Simulation summary

Task: estimate the HSE06 result for Cu3AgZn2Si2Te8 in C2.
Answer: calculated bandgap energy 1.1 eV

Task: estimate the N12-SX result for C5H6N2O4 in P-1 (at 6 GPa).
Answer: calculated bandgap energy 4.3 eV

Task: estimate the HSE06 result for RhPtNiGa in F-43m.
Answer: calculated bandgap energy 0.0 eV

Q: What does AK13 give for barium metatitanate in Amm2?
A: The calculated bandgap energy is 2.7 eV.
Measurements on BaTiO3 (P4mm) find a band gap of 3.1 eV (single crystal).

Q: What does HSE06+D3(BJ) give for scandium oxide bromide in C2/m?
A: The calculated bandgap energy is 4.7 eV.

Q: What does HSE06+D3(BJ) give for OsO2F4 in P6_1 (+1.5% biaxial strain in the (0001) plane)?
A: The calculated bandgap energy is 3.9 eV.

Q: What does BEEF-vdW give for SiGeSb2Se6 in R-3 (R-3 order with 100% unlike pairs)?
A: The calculated bandgap energy is 0.7 eV.

Task: estimate the PBEsol+DMFT result for Zr4Co3NiSi4 in I-42m (+0.5% biaxial strain in the (001) plane).
Answer: calculated bandgap energy 0.0 eV

Q: What does HSE06 give for Pb2Hg6Se4Te3S in Fmm2 (on the lattice of Pb2Cd6Se4Te3S)?
A: The calculated bandgap energy is 0.9 eV.

Task: estimate the GW (G0W0 from r2SCAN) result for C2N4O4Se3 in C2/c.
Answer: calculated bandgap energy 2.9 eV

Q: What does HSE06 give for RbBaTeF in P4/nmm?
A: The calculated bandgap energy is 2.6 eV.

Task: estimate the RS-DDH result for lithium hexafluorostannate in P321.
Answer: calculated bandgap energy 11.1 eV